Computed values

r2SCAN+rVV10 run on Mg2RhH5 in P4/nmm finished: computed Eg = 0.7 eV
HSE06 hybrid DFT run on beta-TeI in C2/m finished: computed Eg = 1.3 eV [experimental value: band gap 0.78 eV (β, single crystal, thermal gap from conductivity, electrical conductivity vs temperature)]
DFT (PBEsol) run on TiMo2C2 in R-3m finished: total magnetic moment per atom = 0.0 μ_B/atom
r2SCAN+U run on SrCrVO5 in C2/c finished: total magnetic moment per atom = 0.0 μ_B/atom